Computed values

Compound, Space group, System, Functional, Remark, Result
O(2×1)/Mo(110) with threefold-hollow adsorption at θ_O = 0.5, -, "O atom (bonded to H and C; donating an H bond to O) of intact adsorbed tBuCOOH, 0.89 nm⁻² coverage", r²SCAN ΔSCF on r²SCAN+rVV10 geometries, "its lab check passed, but had no case like this", "core-level O 1s binding energy (from the Fermi level, calibrated to one measured line) 533.23 eV"
α-cristobalite SiO2(101) at a single-silanol coverage of 4.9 groups/nm², -, "etch step (*O)Si(OH)3 + H2O(g) + NH3(g) → *OH + NH3(g) + Si(OH)4(g) (H2O breaking the last Si-O back bond, with NH3 as the proton's relay; once the site has reacted with 2 H2O), 1.63 nm² slab model", RPBE//r²SCAN+rVV10, not checked against measurements, "co-adsorption energy of both molecules before reaction (negative if bound) -0.65 eV; reaction energy (from the separated reactants to the separated products) -0.16 eV; reaction energy (from the separated reactants to the adsorbed products, before desorption) -0.29 eV; desorption energy of both gaseous products 0.13 eV"
bare TiN(100), -, "Mo atom (in ClMoO2; bonded to 2 O and Cl, and to N and Ti of the surface) of the adsorbed product of the step MoO2Cl2 → MoO2Cl* + Cl*, coverage 0.86 per nm²", RPBE ΔSCF on r²SCAN+rVV10 geometries, "its lab check passed, but had no case like this; its calibration, in a metal, may not carry over; the product may have lower forms; less sure for a transition metal in a compound", "core-level Mo 3d5/2 binding energy (from the Fermi level, calibrated to one measured line) 228.94 eV"
Zr, P63/mmc, glide on (10-10) with slip vector 1/3[-12-10], LDA on r²SCAN geometries, not checked against measurements, unstable stacking fault energy (relaxed only along the normal) 163 mJ/m²
InGaZnO4 quenched into the amorphous state at 270 K ps⁻¹, -, "O atom (bonded to 1 Ga and 3 Zn; 2.78 Å from the defect) at interstitial H (charge -1; as H on metal; nearest metals Zn at 1.6 Å, Zn at 1.8 Å, In at 2.7 Å, Zn at 3.2 Å and Zn at 3.6 Å)", HSE06 on r²SCAN geometries, such values missed their lab check; a learned potential made the glass; the structure isn't a minimum in HSE06; usually not the lowest form at this charge, quadrupole coupling C_Q of ¹⁷O -1.62 MHz
isolated neutral B–Cd atom pair, -, "lowest state identified, spin-unrestricted SCF", scalar-relativistic ωB97M-V, unlike r2SCAN's, net number of unpaired spins (0.35 Å apart) 1; net number of unpaired spins (0.5 Å apart) 1; net number of unpaired spins (0.9 Å apart) 1; net number of unpaired spins (1 Å apart) 1; net number of unpaired spins (1.5 Å apart) 1; net number of unpaired spins (1.6 Å apart) 1
"amorphous multicomponent oxide with In, Ga and Zn cations in a mole ratio of 3:2:1", -, "O atom (neighbours In at 2.07 Å (which has 4 O), In at 2.11 Å (4 O), In at 2.29 Å (6 O); 3.65 Å from the defect) at an O vacancy (charge +1; the missing O was bonded to 1 In, 2 Ga and 1 Zn; nearest metals In at 2.0 Å, Ga at 2.0 Å, Zn at 2.5 Å, Ga at 2.5 Å and Ga at 3.5 Å)", r2SCAN meta-GGA, not checked against measurements; a learned potential made the glass; this form is never the stable one in HSE06, isotropic ¹⁷O hyperfine coupling -27.3 MHz; principal ¹⁷O hyperfine value (smallest in size) -12.3 MHz; principal ¹⁷O hyperfine value (middle in size) -12.6 MHz; principal ¹⁷O hyperfine value (largest in size) -57.0 MHz
amorphous Ga-Zn oxide (Ga:Zn = 1:1), -, "Ga atom (bonded to 4 O; to 5 O without the defect; 3.71 Å from the defect) at an O vacancy (charge +2; the missing O was bonded to 1 Ga and 3 Zn; nearest metals Zn at 2.0 Å, Zn at 2.3 Å, Zn at 2.5 Å, Ga at 3.2 Å and Ga at 3.2 Å)", LAK on r²SCAN geometries, such values missed their lab check; a learned potential made the glass; includes a lasting rearrangement of the glass, quadrupole coupling C_Q of ⁷¹Ga -28.2 MHz
gas-phase electron-impact dissociative ionization IrI2 + e⁻ → I⁺ + IrI + 2e⁻, -, -, ωB97M-V//ωB97X-D3(BJ), "not checked against measurements; includes a large, rough spin-orbit shift", thermochemical threshold energy at 0 K 12.92 eV
pristine Ru(0001), -, "reaction [C4H10O3P]H* + Hf(NEtMe)4 → [C4H10O3P]Hf(NEtMe)3* + HNEtMe (Hf(NEtMe)4 = tetrakis(ethylmethylamido)hafnium) at a full inhibitor layer of butylphosphonic acid (bound by BuPO3H2 → PC4H10O3* + ½ H2; 5.7 per nm²), supercell area 1.57 nm², p_gas = 10 Pa", transition-state theory on rev-vdW-DF2//r²SCAN+rVV10, "not checked against measurements; a lower path may exist; from a constrained structure, not a true saddle; the final products' energy is unknown; the reference layer relaxed to a lower form; with estimated vibrations", "log10 of the net rate per site in s⁻¹, ignoring competing reactions (150 °C) -84.9; log10 of the net rate per site in s⁻¹, ignoring competing reactions (250 °C) -70.0; log10 of the net rate per site in s⁻¹, ignoring competing reactions (350 °C) -59.9"
C, Fd-3m, "coherent twin interface on the (111) plane, p-type, carrier concentration 10×10²⁰ cm⁻³", r2SCAN meta-GGA, -, expansion normal to the fault 0.028 Å
gas-phase DEA reaction MoCl4I + e⁻ → MoCl3I⁻ + Cl, -, -, CCSD(T)//ωB97X-D3(BJ), not checked against measurements; some of this molecule's thresholds have a large triples correction, thermochemical threshold energy at 0 K -0.97 eV
gas-phase reaction Ga(OH)3 → Ga(OH)2 + OH, -, -, a collision-limit estimate on ωB97M-V//PBE0-D3(BJ), not checked against measurements, log10 of an upper bound on the high-pressure rate constant in s⁻¹ (200 °C) -28.0; log10 of an upper bound on the high-pressure rate constant in s⁻¹ (300 °C) -20.0; log10 of an upper bound on the high-pressure rate constant in s⁻¹ (400 °C) -14.3
Ti substituting for Si at the metastable form of the coincidence interface of C54 TiSi2(001) with N-terminated TiN(111), -, "area per antisite 1.38 nm², commensurate at 7:19 surface cells, twist angle of 4.2°, in-plane strains of -3.1% and -3.6% in TiN, lattice axes labelled a < b < c", r2SCAN meta-GGA, "not checked against measurements; an idealized interface, with no sites tried inside the TiN; the clean interface may be only metastable", segregation energy from a substitutional site in bulk TiSi2 (negative if bound) (most stable site) -3.52 eV
ZnTe, -, "N-on-Te substitution complexed with H in an interstitial position, charge 0, C3v symmetry, local vibrational mode: the 2nd highest of 5, a bend or wag of H across its bond to N, 2-fold degenerate", r2SCAN meta-GGA, -, isotope shift of the harmonic wavenumber (D in place of the defect's H) -214.2 cm-1; harmonic H/D wavenumber ratio (D in place of the defect's H) 1.333; isotope shift of the harmonic wavenumber (¹⁵N in place of ¹⁴N at the defect's N) -2.2 cm-1
the gas-phase dissociative electron attachment e⁻ + NMe3 → CH2NMe2⁻ + H, -, parent molecule: trimethylamine, ωB97M-V//ωB97X-D3(BJ), not checked against measurements, thermochemical threshold energy at 0 K 4.19 eV